[r2SCAN+rVV10] clean (111) surface of platinum, O atom (bonded to C, and to Pt of the surface) of intact adsorbed HCOOH, surface coverage 0.94 nm⁻²: bond distance R(O–C) = 1.23 Å, adsorbate–surface O–Pt bond length = 2.18 Å, perpendicular height above the outermost heavy atom of the adsorbate-free substrate = 2.2 Å
[r2SCAN+rVV10] HfO₂(001) (monoclinic, fluorinated, bridging F: 7.6 nm⁻²), O atom (bonded to C, and to Hf of the surface) of intact adsorbed HCOOH, surface coverage 0.95 nm⁻² (remark: one of several forms of this termination; the surface is metastable, as it has a lower form): bond distance R(O–C) = 1.25 Å, adsorbate–surface O–Hf bond length = 2.20 Å, perpendicular height above the outermost heavy atom of the adsorbate-free substrate = 1.0 Å